DFT results

crystal & symmetry & system & theory & calculated band gap [eV] \\
\hline
NaHf$_{2}$N$_{3}$ & P-3m1 & - & r²SCAN & 2.33 \\
FePdPt$_{2}$ & P4/mmm & -1.5% [110] uniaxial strain & HSE06 & 0.00 \\
In$_{2}$Al$_{2}$PSbAs$_{2}$ & Pm & - & HSE06 & 1.30 \\
NaYSeTe & I212121 & - & HSE06 & 3.07 \\